{"compound": "kesterite CZTSe", "space_group": "I4̄, No. 82", "system": "Sc(Sn), substituted fraction x = 1/5", "method": "SevenNet-0 (machine-learned potential)", "substitution energy [eV]": -2.36}
{"compound": "PtIn2", "space_group": "Fm-3m", "system": "Pb substituting for Pt, 1 in 8", "method": "MACE-MPA-0 (machine-learned potential)", "substitution energy [eV]": 2.10}
{"compound": "Mg₂O₇Zn₅", "space_group": "Imm2, No. 44", "system": "Hg(Zn) (site 1 of 3), substituted fraction x = 1/10", "method": "HSE06", "remark": "doubtful: it includes the strain energy of another functional's geometry", "substitution energy [eV]": 3.11}
{"compound": "rock-salt SrO", "space_group": "Fm-3m", "system": "V substituting for Sr, 1 in 16", "method": "r²SCAN", "remark": "doubtful: it includes the strain energy of another functional's geometry", "substitution energy [eV]": 2.84}
{"compound": "Ga4Al4N7P", "space_group": "Pm", "system": "Ge substituting for Al (site 1 of 4), 1 in 8", "method": "PBEsol", "substitution energy [eV]": 3.04}
{"compound": "B₂V₃", "space_group": "P4/mbm, No. 127", "system": "Br(B), substituted fraction x = 1/12", "method": "PET-MAD-S 1.6 (machine-learned potential)", "substitution energy [eV]": 4.72}
{"compound": "D022 tantalum trialuminide", "system": "Zr(Ta), substituted fraction x = 1/9", "method": "PBEsol", "substitution energy [eV]": -0.60}
{"compound": "Cd₃MgO₆Zn₂", "space_group": "R3, No. 146", "system": "La(Mg), substituted fraction x = 1/4", "method": "HSE06", "substitution energy [eV]": -1.83}
{"compound": "F₅KN₂O₂S", "space_group": "P2₁/m, No. 11", "system": "Se(S), substituted fraction x = 1/4", "method": "rVV10", "substitution energy [eV]": 0.44}
{"compound": "Co₄Ga₃Mg", "space_group": "R3̄m, No. 166", "system": "Si(Ga) (8-fold site), substituted fraction x = 1/12", "method": "PBEsol", "substitution energy [eV]": -0.84}
{"compound": "La₄Pd₂Sn₅", "space_group": "C2/m, No. 12", "system": "Y(La) (15-fold site), substituted fraction x = 1/12", "method": "r²SCAN", "substitution energy [eV]": 0.36}
{"compound": "HfZrNbN3", "space_group": "P-6m2", "system": "Sn substituting for Hf, 1 in 8", "method": "HSE06", "substitution energy [eV]": 6.55}
{"compound": "zinc-blende ZnSe", "space_group": "F-43m", "system": "Te substituting for Se, 1 in 16", "method": "MACE-MPA-0+D3(BJ) (machine-learned potential)", "substitution energy [eV]": 0.79}
{"compound": "Ni₂Si₃", "space_group": "P6₃/mmc, No. 194", "system": "Pt(Ni), substituted fraction x = 1/12", "method": "SevenNet-l3i5 (machine-learned potential)", "substitution energy [eV]": -0.20}
{"compound": "La₂PbPd₂", "space_group": "P4/mbm, No. 127", "system": "Pt(Pd), substituted fraction x = 1/12", "method": "PET-OMat-S (machine-learned potential)", "substitution energy [eV]": -0.58}
{"compound": "2H-aluminum nitride", "system": "Sb(Al), substituted fraction x = 1/36", "method": "N12", "remark": "doubtful: it includes the strain energy of another functional's geometry", "substitution energy [eV]": 6.42}